Simulation summary

Within DFT-r2SCAN, Au2Zn2Al (space group Cmc21) is found to have an Au 5d PDOS at E_F (states/eV/Au atom) of 0.054, a Zn 3d PDOS at E_F (states/eV/Zn atom) of 0.005 and an Al 3p PDOS at E_F (states/eV/Al atom) of 0.31.
Within DFT-r2SCAN, La₆RhIrIn₂ (space group R-3) is found to have a La 5d PDOS at E_F (states/eV/La atom) of 0.87, a La 4f PDOS at E_F (states/eV/La atom) of 0.11, a Rh 4d PDOS at E_F (states/eV/Rh atom) of 0.13, an Ir 5d PDOS at E_F (states/eV/Ir atom) of 0.10, an In 5s PDOS at E_F (states/eV/In atom) of 0.018 and an In 5p PDOS at E_F (states/eV/In atom) of 0.61.
Within DFT-r2SCAN, Y₃Ir₇Si₄ (space group C2/m) is found to have an Y 4d PDOS at E_F (states/eV/Y atom) of 0.33, an Ir 5d PDOS at E_F (states/eV/Ir atom) of 0.32 and a Si 3p PDOS at E_F (states/eV/Si atom) of 0.21.
CoB (space group I4₁/amd) was studied in DFT-r2SCAN, where its Co 3d PDOS at E_F (states/eV/Co atom) equals 0.61 and its B 2p PDOS at E_F (states/eV/B atom) equals 0.12.
Ca₂Zn₅Ge₃ (space group Ibam) was studied in DFT-r2SCAN, where its Ca 3d PDOS at E_F (states/eV/Ca atom) equals 0.17, its Zn 3d PDOS at E_F (states/eV/Zn atom) equals 0.006, its Ge 4s PDOS at E_F (states/eV/Ge atom) equals 0.019 and its Ge 4p PDOS at E_F (states/eV/Ge atom) equals 0.18.
Within DFT-r2SCAN, ScPdZn2 (space group Fm-3m) is found to have a Sc 3d PDOS at E_F (states/eV/Sc atom) of 0.88, a Pd 4d PDOS at E_F (states/eV/Pd atom) of 0.15 and a Zn 3d PDOS at E_F (states/eV/Zn atom) of 0.008.
Within DFT-r2SCAN, La3MgAl2O9 (space group P-3m1) is found to have a La 5d PDOS at E_F (states/eV/La atom) of 0.043, a La 4f PDOS at E_F (states/eV/La atom) of 0.035, an Al 3p PDOS at E_F (states/eV/Al atom) of 0.006 and an O 2p PDOS at E_F (states/eV/O atom) of 0.66.
Within r2SCAN+U, KCaPu2Br8 (space group P2/m) is found to have a Ca 3d PDOS at E_F (states/eV/Ca atom) of 0.011, a Pu 6d PDOS at E_F (states/eV/Pu atom) of 0.013, a Pu 5f PDOS at E_F (states/eV/Pu atom) of 2.65 and a Br 4p PDOS at E_F (states/eV/Br atom) of 0.023.
Within DFT-r2SCAN, CaYAg6 (space group C2/m) is found to have a Ca 3d PDOS at E_F (states/eV/Ca atom) of 0.48, an Y 4d PDOS at E_F (states/eV/Y atom) of 1.01 and an Ag 4d PDOS at E_F (states/eV/Ag atom) of 0.037.
BaPd₂GaSn (space group P4/nmm) was studied in DFT-r2SCAN, where its Ba 5d PDOS at E_F (states/eV/Ba atom) equals 0.62, its Pd 4d PDOS at E_F (states/eV/Pd atom) equals 0.26, its Ga 4s PDOS at E_F (states/eV/Ga atom) equals 0.040, its Ga 4p PDOS at E_F (states/eV/Ga atom) equals 0.89, its Sn 5s PDOS at E_F (states/eV/Sn atom) equals 0.058 and its Sn 5p PDOS at E_F (states/eV/Sn atom) equals 0.72.
KCu₂SnF₈ (space group P-1) was studied in r2SCAN+U, where its Cu 3d PDOS at E_F (states/eV/Cu atom) equals 1.83, its Sn 5s PDOS at E_F (states/eV/Sn atom) equals 0.038, its Sn 5p PDOS at E_F (states/eV/Sn atom) equals 0.012 and its F 2p PDOS at E_F (states/eV/F atom) equals 0.082.
YPdCu (space group Cmcm) was studied in DFT-r2SCAN, where its Y 4d PDOS at E_F (states/eV/Y atom) equals 0.81, its Pd 4d PDOS at E_F (states/eV/Pd atom) equals 0.14 and its Cu 3d PDOS at E_F (states/eV/Cu atom) equals 0.14.
Within DFT-r2SCAN, La₆Ag₂CN (space group P2₁/c) is found to have a La 5d PDOS at E_F (states/eV/La atom) of 1.03, a La 4f PDOS at E_F (states/eV/La atom) of 0.069, an Ag 4d PDOS at E_F (states/eV/Ag atom) of 0.068, a C 2p PDOS at E_F (states/eV/C atom) of 0.18 and a N 2p PDOS at E_F (states/eV/N atom) of 0.075.
Within DFT-r2SCAN, CePdPb (space group P-62m) is found to have a Ce 5d PDOS at E_F (states/eV/Ce atom) of 0.39, a Ce 4f PDOS at E_F (states/eV/Ce atom) of 0.21, a Pd 4d PDOS at E_F (states/eV/Pd atom) of 0.11, a Pb 6s PDOS at E_F (states/eV/Pb atom) of 0.036 and a Pb 6p PDOS at E_F (states/eV/Pb atom) of 0.23.
TaNb2W3 (space group P4/mmm) was studied in DFT-r2SCAN, where its Ta 5d PDOS at E_F (states/eV/Ta atom) equals 0.47, its Nb 4d PDOS at E_F (states/eV/Nb atom) equals 0.47 and its W 5d PDOS at E_F (states/eV/W atom) equals 0.63.
Within DFT-r2SCAN, Pd8Bi2Sb (space group Immm) is found to have a Pd 4d PDOS at E_F (states/eV/Pd atom) of 0.29, a Bi 6s PDOS at E_F (states/eV/Bi atom) of 0.088, a Bi 6p PDOS at E_F (states/eV/Bi atom) of 0.42, a Sb 5s PDOS at E_F (states/eV/Sb atom) of 0.10 and a Sb 5p PDOS at E_F (states/eV/Sb atom) of 0.47.
CsMo6Se7 (space group R-3) was studied in DFT-r2SCAN, where its Mo 4d PDOS at E_F (states/eV/Mo atom) equals 0.53 and its Se 4p PDOS at E_F (states/eV/Se atom) equals 0.28.
Ca₆Cu₂Au (space group Immm) was studied in DFT-r2SCAN, where its Ca 3d PDOS at E_F (states/eV/Ca atom) equals 0.70, its Cu 3d PDOS at E_F (states/eV/Cu atom) equals 0.053 and its Au 5d PDOS at E_F (states/eV/Au atom) equals 0.036.
Ba8Sn2P (space group C2/m) was studied in DFT-r2SCAN, where its Ba 5d PDOS at E_F (states/eV/Ba atom) equals 0.39, its Sn 5s PDOS at E_F (states/eV/Sn atom) equals 0.016, its Sn 5p PDOS at E_F (states/eV/Sn atom) equals 0.28 and its P 3p PDOS at E_F (states/eV/P atom) equals 0.069.
Within DFT-r2SCAN, Hf₃Co₂Zn (space group P4/mmm) is found to have a Hf 5d PDOS at E_F (states/eV/Hf atom) of 0.50, a Co 3d PDOS at E_F (states/eV/Co atom) of 0.14 and a Zn 3d PDOS at E_F (states/eV/Zn atom) of 0.010.
ThCr2Si2-type PrCo₂Si₂ (space group I4/mmm) was studied in DFT-r2SCAN, where its Pr 5d PDOS at E_F (states/eV/Pr atom) equals 0.55, its Co 3d PDOS at E_F (states/eV/Co atom) equals 0.62 and its Si 3p PDOS at E_F (states/eV/Si atom) equals 0.23.
Within DFT-r2SCAN, Mg₂Ir₂Ga (space group Immm) is found to have an Ir 5d PDOS at E_F (states/eV/Ir atom) of 0.47, a Ga 4s PDOS at E_F (states/eV/Ga atom) of 0.052 and a Ga 4p PDOS at E_F (states/eV/Ga atom) of 0.21.
Within DFT-r2SCAN, Ca₅Pd₂Pt (space group I4/mcm) is found to have a Ca 3d PDOS at E_F (states/eV/Ca atom) of 0.42, a Pd 4d PDOS at E_F (states/eV/Pd atom) of 0.10 and a Pt 5d PDOS at E_F (states/eV/Pt atom) of 0.11.
ZnGe₁₄Si₁₇ (space group Pm) was studied in DFT-r2SCAN, where its Zn 3d PDOS at E_F (states/eV/Zn atom) equals 0.043, its Ge 4s PDOS at E_F (states/eV/Ge atom) equals 0.010, its Ge 4p PDOS at E_F (states/eV/Ge atom) equals 0.12 and its Si 3p PDOS at E_F (states/eV/Si atom) equals 0.11.
YMgCu (space group P-62m) was studied in DFT-r2SCAN, where its Y 4d PDOS at E_F (states/eV/Y atom) equals 1.31 and its Cu 3d PDOS at E_F (states/eV/Cu atom) equals 0.085.
Within DFT-r2SCAN, V₂WSi₆ (space group C222) is found to have a V 3d PDOS at E_F (states/eV/V atom) of 1.07, a W 5d PDOS at E_F (states/eV/W atom) of 0.51 and a Si 3p PDOS at E_F (states/eV/Si atom) of 0.068.
CaPd₅Bi₂ (space group Immm) was studied in DFT-r2SCAN, where its Ca 3d PDOS at E_F (states/eV/Ca atom) equals 0.13, its Pd 4d PDOS at E_F (states/eV/Pd atom) equals 0.35, its Bi 6s PDOS at E_F (states/eV/Bi atom) equals 0.068 and its Bi 6p PDOS at E_F (states/eV/Bi atom) equals 0.60.
Within DFT-r2SCAN, Pd₇Zn₃ (space group C2/m) is found to have a Pd 4d PDOS at E_F (states/eV/Pd atom) of 0.41 and a Zn 3d PDOS at E_F (states/eV/Zn atom) of 0.007.
Within DFT-r2SCAN, CaAg₄As₂ (space group R-3m) is found to have a Ca 3d PDOS at E_F (states/eV/Ca atom) of 0.11, an Ag 4d PDOS at E_F (states/eV/Ag atom) of 0.016, an As 4s PDOS at E_F (states/eV/As atom) of 0.003 and an As 4p PDOS at E_F (states/eV/As atom) of 0.13.
Ba6PtIn2O (space group Fm-3m) was studied in DFT-r2SCAN, where its Ba 5d PDOS at E_F (states/eV/Ba atom) equals 0.42, its Pt 5d PDOS at E_F (states/eV/Pt atom) equals 0.041, its In 5s PDOS at E_F (states/eV/In atom) equals 0.022, its In 5p PDOS at E_F (states/eV/In atom) equals 1.13 and its O 2p PDOS at E_F (states/eV/O atom) equals 0.011.
Within DFT-r2SCAN, NpIr₃B₂ (space group P6/mmm) is found to have a Np 6d PDOS at E_F (states/eV/Np atom) of 0.14, a Np 5f PDOS at E_F (states/eV/Np atom) of 0.35, an Ir 5d PDOS at E_F (states/eV/Ir atom) of 0.39 and a B 2p PDOS at E_F (states/eV/B atom) of 0.13.
Within DFT-r2SCAN, Au5Sb3 (space group P4/mmm) is found to have an Au 5d PDOS at E_F (states/eV/Au atom) of 0.089, a Sb 5s PDOS at E_F (states/eV/Sb atom) of 0.050 and a Sb 5p PDOS at E_F (states/eV/Sb atom) of 0.47.